When chalcopyrite BeSnAs2 in I-42d is calculated with TASK, the calculated band gap is 1.24 eV.
We ran r2SCAN on trigonal As2 Te1 Y3 in P-3m1 and found that its shear modulus is 50 GPa and its Young's modulus is 123 GPa.